{"formula": "yttrium iridium germanide YIrGe2", "sg": "Immm, No. 71", "xc": "r²SCAN", "R at λ = 450 nm [%]": 44, "R at λ = 550 nm [%]": 43, "R at λ = 633 nm [%]": 42, "R at λ = 650 nm [%]": 41}
{"formula": "Cs2PaS3", "sg": "C2/m", "xc": "r2SCAN+rVV10", "E above hull [meV per atom]": 0.0, "cohesive energy (E_coh) [eV per atom]": 4.69, "theoretical density [g/cc]": 4.99, "formation energy E_f calculated with spin–orbit coupling (SOC) [eV per atom]": -1.746}
{"formula": "Rb2Li2RhO4", "sg": "C2/m", "xc": "r²SCAN", "E_VBM − E_VBM(opposite spin) [eV]": 0.24, "opposite-spin CBM relative to the overall CBM [eV]": 1.30}
{"formula": "Cu-Au-Zn compound Cu2Au8Zn", "sg": "C2/m, No. 12", "xc": "r²SCAN", "product of resistivity and electron mean free path along the least favourable axis [×10⁻¹⁶ Ω m²]": 10.2}